BaHf4S8 [No. 166] by HSE => D(E) averaged from about 0.4 eV below to about 0.4 eV above EF 0.289 states/eV per atom
MgZr2Au3 (101) surface [No. 123], 11.9 Å film by r²SCAN => surface energy 1.58 J/m^2
ZrNi2Ge3 (001) surface [No. 139], 11.9 Å film by GGA-PBEsol => electron work function 5.18 eV
ScNiSn (10-10) surface [No. 189], 6.2 Å film by r²SCAN => D(E) averaged from about 0.2 eV below to about 0.2 eV above EF 0.651 states/eV per atom
TaNiTe2 [Pmna], neutral Ta interstitial, 32-atom cell, from the pure elements by HSE (remark: doubtful: it includes the strain energy of another functional's geometry) => ΔEf 2.12 eV
TiGa6AlAs8 [No. 1], far pair by HSE (remark: doubtful: it includes the strain energy of another functional's geometry) => pair association energy (negative favors association) 0.561 eV
WTiSiGe3 [No. 5] by r2SCAN+SOC (remark: doubtful: it includes the strain energy of another functional's geometry) => ΔEf -0.14 eV atom⁻¹
MoIr5RhGa [No. 47] by vdW-DF-cx => calculated Eg 0.00 eV